Computed values

Q: What does optB88-vdW give for Ti_Ir in A15 Cr₃Ir (1 in every 8 substituted)?
A: The average DOS within approximately ±0.4 eV of the Fermi level is 1.306 states/eV per atom.